Fe9PtSn2 (Cmmm) was studied in PBEsol, where its net magnetization equals 1.75 μB/atom.
Within PBE+U, Fe2IrNiO6 (P-1) is found to have a net magnetization of 0.10 μB/atom.
CoF7GaK2 (Imma) was studied in PBE+U, where its net magnetization equals 0.27 μB/atom.
Co2OS (R-3m) (collinear AFM, moments changing sign from one (0001) plane to the next) was studied in PBEsol, where its net magnetization equals 0.00 μB/atom.